First-principles data

Crystal; Space group; Theory; Theoretical band gap [eV]
SrHfTeO6; P312, No. 149; HSE; 4.72